{"formula": "K2Cu3(SeO3)4", "sg": "P-1", "xc": "r²SCAN+U", "mean Bader effective charge QB of K [e]": 0.89, "mean Bader effective charge QB of Cu [e]": 1.25, "mean Bader effective charge QB of Se [e]": 2.01, "mean Bader effective charge QB of O [e]": -1.13}
{"formula": "CsRbNaAs", "sg": "P-3m1", "xc": "r²SCAN+rVV10", "mean Bader effective charge QB of Cs [e]": 0.60, "mean Bader effective charge QB of Rb [e]": 0.66, "mean Bader effective charge QB of Na [e]": 0.75, "mean Bader effective charge QB of As [e]": -2.02}
{"formula": "ordered CuTe0.5Se0.5", "sg": "R3m", "xc": "r²SCAN", "mean Bader effective charge QB of Cu [e]": 0.35, "mean Bader effective charge QB of Te [e]": -0.15, "mean Bader effective charge QB of Se [e]": -0.55}
{"formula": "CdZnS2", "sg": "Cm", "xc": "r²SCAN", "mean Bader effective charge QB of Cd [e]": 0.93, "mean Bader effective charge QB of Zn [e]": 0.97, "mean Bader effective charge QB of S [e]": -0.95}
{"formula": "Y5Ag2Sb", "sg": "I4/mcm", "xc": "r²SCAN", "mean Bader effective charge QB of Y [e]": 1.36, "mean Bader effective charge QB of Ag [e]": -2.12, "mean Bader effective charge QB of Sb [e]": -2.25}
{"formula": "Sr2AcPaO6", "sg": "P21/c", "xc": "r²SCAN", "mean Bader effective charge QB of Sr [e]": 1.60, "mean Bader effective charge QB of Ac [e]": 2.24, "mean Bader effective charge QB of Pa [e]": 2.90, "mean Bader effective charge QB of O [e]": -1.39}
{"formula": "Ba2NpRuO6", "sg": "Fm-3m", "xc": "r²SCAN+U", "mean Bader effective charge QB of Ba [e]": 1.58, "mean Bader effective charge QB of Np [e]": 2.44, "mean Bader effective charge QB of Ru [e]": 1.81, "mean Bader effective charge QB of O [e]": -1.24}
{"formula": "Y4Ti3SnO14", "sg": "R-3m", "xc": "r²SCAN", "mean Bader effective charge QB of Y [e]": 2.27, "mean Bader effective charge QB of Ti [e]": 2.39, "mean Bader effective charge QB of Sn [e]": 2.59, "mean Bader effective charge QB of O [e]": -1.35}
{"formula": "GdMnCl6", "sg": "C2", "xc": "r²SCAN+U+rVV10", "mean Bader effective charge QB of Gd [e]": 2.10, "mean Bader effective charge QB of Mn [e]": 1.61, "mean Bader effective charge QB of Cl [e]": -0.62}
{"formula": "Sr2Pd2As", "sg": "C2/m", "xc": "r²SCAN+rVV10", "mean Bader effective charge QB of Sr [e]": 1.37, "mean Bader effective charge QB of Pd [e]": -0.93, "mean Bader effective charge QB of As [e]": -0.87}
{"formula": "Rb2DyYTe4", "sg": "P2/m", "xc": "r²SCAN+rVV10", "mean Bader effective charge QB of Rb [e]": 0.78, "mean Bader effective charge QB of Dy [e]": 1.80, "mean Bader effective charge QB of Y [e]": 1.89, "mean Bader effective charge QB of Te [e]": -1.31}
{"formula": "LaYTe6", "sg": "Amm2", "xc": "r²SCAN+rVV10", "mean Bader effective charge QB of La [e]": 1.65, "mean Bader effective charge QB of Y [e]": 1.83, "mean Bader effective charge QB of Te [e]": -0.58}
{"formula": "Y2CoSi3", "sg": "P6/mmm", "xc": "r²SCAN", "mean Bader effective charge QB of Y [e]": 1.70, "mean Bader effective charge QB of Co [e]": -1.01, "mean Bader effective charge QB of Si [e]": -0.80}
{"formula": "CoNiP6", "sg": "C2/m", "xc": "r²SCAN", "mean Bader effective charge QB of Co [e]": 0.21, "mean Bader effective charge QB of Ni [e]": 0.19, "mean Bader effective charge QB of P [e]": -0.07}
{"formula": "Y2Pt2In3", "sg": "C2/m", "xc": "r²SCAN", "mean Bader effective charge QB of Y [e]": 1.72, "mean Bader effective charge QB of Pt [e]": -1.75, "mean Bader effective charge QB of In [e]": 0.03}
{"formula": "EuAu2GaAl", "sg": "P4/nmm", "xc": "r²SCAN", "mean Bader effective charge QB of Eu [e]": 1.42, "mean Bader effective charge QB of Au [e]": -1.69, "mean Bader effective charge QB of Ga [e]": 0.33, "mean Bader effective charge QB of Al [e]": 1.63}
{"formula": "Pd8AlSb2", "sg": "C2/m", "xc": "r²SCAN", "mean Bader effective charge QB of Pd [e]": -0.40, "mean Bader effective charge QB of Al [e]": 1.92, "mean Bader effective charge QB of Sb [e]": 0.62}
{"formula": "Sr3P3O10Cl", "sg": "Pnma", "xc": "r²SCAN", "mean Bader effective charge QB of Sr [e]": 1.70, "mean Bader effective charge QB of P [e]": 3.86, "mean Bader effective charge QB of O [e]": -1.59, "mean Bader effective charge QB of Cl [e]": -0.81}
{"formula": "ZrFe", "sg": "Cmcm", "xc": "r²SCAN", "mean Bader effective charge QB of Zr [e]": 1.23, "mean Bader effective charge QB of Fe [e]": -1.23}
{"formula": "BaMg6Au3", "sg": "P21/m", "xc": "r²SCAN", "mean Bader effective charge QB of Ba [e]": 1.21, "mean Bader effective charge QB of Mg [e]": 1.32, "mean Bader effective charge QB of Au [e]": -3.04}
{"formula": "ZrPd8Zn2", "sg": "C2/m", "xc": "r²SCAN", "mean Bader effective charge QB of Zr [e]": 1.83, "mean Bader effective charge QB of Pd [e]": -0.36, "mean Bader effective charge QB of Zn [e]": 0.51}
{"formula": "Pd2Ag3Au4", "sg": "C2/m", "xc": "r²SCAN", "mean Bader effective charge QB of Pd [e]": -0.04, "mean Bader effective charge QB of Ag [e]": 0.23, "mean Bader effective charge QB of Au [e]": -0.16}
{"formula": "BaPtIn5", "sg": "P4/mmm", "xc": "r²SCAN", "mean Bader effective charge QB of Ba [e]": 1.03, "mean Bader effective charge QB of Pt [e]": -1.31, "mean Bader effective charge QB of In [e]": 0.06}
{"formula": "Mn5CrO8", "sg": "C2/m", "xc": "r²SCAN+U", "mean Bader effective charge QB of Mn [e]": 1.69, "mean Bader effective charge QB of Cr [e]": 1.86, "mean Bader effective charge QB of O [e]": -1.29}